{"compound": "S substituting for Si at the coincidence interface of B20 CoSi(001) with bcc Ta(110)", "system": "one solute atom per 1.15 nm², matched at 6:15 surface cells, rotated by 1°, Ta strained by 2.7% and -3.2%", "method": "r²SCAN", "remark": "not checked against measurements; an idealized interface, with no sites tried inside the Ta; r2SCAN probably overstates its magnetism; the host has moments that may be an artifact; the interface was relaxed in a higher electronic state; the conductor would break within itself first", "surface segregation energy (bulk CoSi substitutional site → Ta fracture face, negative if segregation is favored) [eV]": -3.83}
{"compound": "Cl substituting for Co at the coincidence interface of B20 CoSi(001) with TiN(001)", "system": "one solute atom per 0.77 nm², matched at 4:9 surface cells, rotated by 0°, TiN strained by -2.4% and -2.4%", "method": "r²SCAN", "remark": "not checked against measurements; an idealized interface, with no sites tried inside the TiN; r2SCAN probably overstates its magnetism; the host has moments that may be an artifact; the interface was relaxed in a higher electronic state", "free-surface segregation energy from a substitutional site in bulk CoSi (negative if bound), solute on the CoSi fracture surface [eV]": -7.77}